Computed values

r2SCAN+rVV10 gives the band of the O-H stretch of weakly hydrogen-bonded OH bonded to Si (the higher in wavenumber of 2 such; 3 modes per cell) at the reacting site before the step O-H* + MoOCl4 → O-MoOCl3* + HCl on α-cristobalite SiO2(101) with 4.9 single silanols per nm² (1.6 nm² cell) an average interatomic distance in the bonds that stretch of 0.964 Å, an axial component of the bond's Cartesian interatomic force constant of 48.9 eV/Å² and a H-bond contact distance between H and O of 2.55 Å.